Simulation summary

- amorphous In-Zn oxide (In:Zn = 2:1), H atom (neighbours In at 1.92 Å (which has 5 O), In at 1.97 Å (5 O), In at 2.22 Å (5 O); nearest O at 2.66 and 2.71 Å) at interstitial H (charge -1; as H on metal; nearest metals In at 1.9 Å, In at 2.0 Å, In at 2.2 Å, In at 3.0 Å and Zn at 3.3 Å): HSE06 on r²SCAN geometries (remark: such values missed their lab check, which had only other elements; a learned potential made the glass; usually not the lowest form at this charge; includes a lasting rearrangement of the glass) ²H C_Q 0.053 MHz, asymmetry parameter of the nuclear quadrupole interaction 0.45